## BaBi3 (Pm-3m)
r2SCAN+rVV10 results
N_5d(E_F) of Ba in states/(eV·Ba atom): 0.26
N_6s(E_F) of Bi in states/(eV·Bi atom): 0.034
N_6p(E_F) of Bi in states/(eV·Bi atom): 0.54

## C12H14CuN4O4 (P2_1)
r2SCAN+rVV10 results
⟨V_Bader⟩(Cu): 12.1 Å^3
⟨V_Bader⟩(C): 8.8 Å^3
⟨V_Bader⟩(O): 15.7 Å^3
⟨V_Bader⟩(N): 12.1 Å^3
⟨V_Bader⟩(H): 6.0 Å^3